DFT results

Formula & Space group & Theory & Remark & Result \\
\hline
LiRh₇ & Fm-3m, No. 225 & PET-OMat-S (machine-learned potential) & without LO-TO splitting & top zone-centre optical mode 397 cm^-1 \\
GeLuNO₂ & Imma, No. 74 & TM & - & hole eff. mass (directional harmonic avg.) 0.699 m_e \\